Calculations on Al(SH)S (Cmc21) with r2SCAN+rVV10 shifted to the HSE06 gap yield a lowest photon energy with direct absorption coefficient α_dir ≥ 1 μm⁻¹ of 4.43 eV, a theoretical absorption edge offset above E_g of 1.60 eV, a lowest photon energy with direct absorption coefficient α_dir ≥ 10 μm⁻¹ of 5.43 eV, a linear absorption coefficient (direct transitions, 589 nm) of 0.00 per μm and an ideal solar cell efficiency for a 0.5 μm thick absorber with direct absorption only of 0.1 %.

With r2SCAN+U, we obtain for CrNpMoO₆ (P-31c) a magnetic moment per atom of 0.8 μ_B/atom.

Calculations on Ni₈SiP₂ (Immm) with r2SCAN (remark: metallic, and in good metals electrons carry most of the heat) yield a bulk/shear modulus ratio of 2.76, a longitudinal speed of sound of 6.35 km/s, a v_t of 3.14 km/s, an average speed of sound of 3.52 km/s, a Debye characteristic temperature of 476 K and an amorphous limit of the lattice thermal conductivity of 1.4 W/m·K.

With r2SCAN+rVV10, we obtain for C10H10BrClN2OS (P-1) an elastic tensor component C24 of -0.2 GPa, an elastic tensor component C25 of -2.0 GPa, an elastic tensor component C26 of 2.9 GPa, an elastic tensor component C34 of -4.3 GPa, an elastic tensor component C35 of 2.8 GPa and an elastic tensor component C36 of 1.6 GPa.

With r2SCAN, we obtain for Ba₂CaPuO₆ (C2/m) a closest Pu–O contact distance of 2.06 Å, a closest Ca–O contact distance of 2.31 Å and a closest Ba–O contact distance of 2.70 Å.

With r2SCAN+U, we obtain for Ca₂CoPoO₆ (P2₁/c) a largest sphere-integrated spin magnetisation of 2.59 Bohr magnetons and a ΔE (lowest non-altermagnetic order minus lowest altermagnetic order) of -3.9 meV per magnetic atom.

Calculations on BaZn₂Sn₂ (I4/mmm) with r2SCAN yield a real dielectric function ε_1(633 nm) of 3.7 and an Im(ε) at 633 nm of 25.

Calculations on HgIn₄SnS₈ (R3m) with r2SCAN yield a spectral width of the indefinite-permittivity range of 0.00 eV and a mean ε2 over 800–2500 nm (interband only, no Drude term) of 1.4.